Computed values

compound	symmetry	case	functional	near-Fermi-level density of states (DOS, window half-width ≈ 0.4 eV) [states/eV per atom]
Ti₄Al₂CN	P3̄1m, No. 162	P = 10 GPa	DFT-PBEsol	0.405